When the recoil ejection of F from the surface of initially bare MgO(100), then modified (O replaced by 2 F: 0.7 per nm²) (kick along the outward normal to the F atom, which has 5 F-Mg bonds to the surface and lies 1.86 Å below the highest atom, 1.41 nm² cell at 0 K, one trajectory after a recoil of 15.3 eV) is calculated with r2SCAN molecular dynamics, the normal kinetic energy of the F atom at 40.03 fs is 3.85 eV, the normal kinetic energy of the F atom at 48.05 fs is 3.26 eV and the normal kinetic energy of the F atom at 57.7 fs is 2.84 eV.
We ran r2SCAN molecular dynamics on the recoil ejection of F from the surface of hydroxylated monoclinic HfO2(001), with 7.6 bridging OH per nm², then modified (OH replaced by F: 0.9 per nm²) (kick along the outward normal to the F atom, which has 2 F-Hf bonds to the surface and lies 0.60 Å below the highest atom, 1.06 nm² cell at 0 K, one trajectory after a recoil of 9.518 eV) (remark: the fragment may still share charge with the slab where its flight was stopped) and found that its normal kinetic energy of the F atom at 5.58 fs is 8.56 eV, its normal kinetic energy of the F atom at 11.61 fs is 7.00 eV, its normal kinetic energy of the F atom at 17.13 fs is 5.88 eV, its normal kinetic energy of the F atom at 24.39 fs is 4.87 eV, its normal kinetic energy of the F atom at 32.31 fs is 4.16 eV and its normal kinetic energy of the F atom at 39.35 fs is 3.72 eV.
When the recoil ejection of F from the surface of AlN(10-10) slab whose top Al atoms each carry one F and whose top N atoms each carry one H (7.99 eV primary knock-on atom F in the topmost position, 1 F–Al bond to the slab, directed along the normal toward vacuum, 0.93 nm² cell, 0 K, one simulation) is calculated with r2SCAN molecular dynamics, the normal kinetic energy of the F atom at 6.2 fs is 6.39 eV, the normal kinetic energy of the F atom at 13.44 fs is 4.35 eV, the normal kinetic energy of the F atom at 20.64 fs is 3.00 eV, the normal kinetic energy of the F atom at 31.14 fs is 1.88 eV, the normal kinetic energy of the F atom at 44.64 fs is 1.24 eV and the normal kinetic energy of the F atom at 59.64 fs is 0.93 eV.